At the HSE06 ΔSCF on r2SCAN geometries level, the N–vacancy complex (N_As–V_As) in zinc-blende GaAs (charge -1, atom: As with 4 Ga at 2.43 to 2.54 Å, 3.9 Å from the defect) (remark: such values missed their lab check; one k-point can split like atoms by about 0.3 eV) shows a ΔBE(As 3d) vs. defect-free bulk of -0.43 eV.